Compound & Space group & Functional & Refractive index in the long-wavelength limit & Clamped-ion dielectric permittivity ε(∞) & n at 589 nm & Optical anisotropy Δn in the long-wavelength limit & Birefringence at 589 nm & Absorption threshold for vertical transitions at α = 1 μm⁻¹ [eV] \\
\hline
copper magnesium sulfide Cu$_{2}$MgS$_{2}$ & #164 & r²SCAN shifted to the HSE06 gap & 2.65 & 7.00 & 2.88 & 0.070 & 0.126 & 2.26 \\